[HISS] Sn8PtNi7 in P-3m1: mean density of states in a window of roughly ±0.4 eV centred on E_F = 0.322 states/eV per atom
[r2SCAN] Cu4ScAs2 in P42/mnm: mean density of states in a window of roughly ±0.4 eV centred on E_F = 0.292 states/eV per atom